{"formula": "AlP(110) deposited on cubic CdSe(110)", "xc": "r²SCAN+rVV10", "W_sep [J/m^2]": 0.64, "closest atomic contact across the interface [Å]": 2.27, "interfacial dipole energy [eV]": 0.02}
{"formula": "Ti(101̄0) deposited on AlNbO₄(201̄)", "xc": "r²SCAN+rVV10", "remark": "this method failed a lab check: work of separation", "W_sep [J/m^2]": 2.93}
{"formula": "Ag(001) on CdF2(111) (fluorite structure)", "xc": "r²SCAN+rVV10", "remark": "this method failed a lab check: a work of adhesion's change between two substrates", "W_sep [J/m^2]": 0.74, "work of adhesion Wad (at most 2γ_metal) [J/m^2]": 0.74, "contact angle θ [degrees]": 116}
{"formula": "1T'-MoTe₂(001) deposited on Y₂SiO₅(101̄)", "xc": "r²SCAN+rVV10", "remark": "this method failed a lab check: work of separation", "W_sep [J/m^2]": 0.35}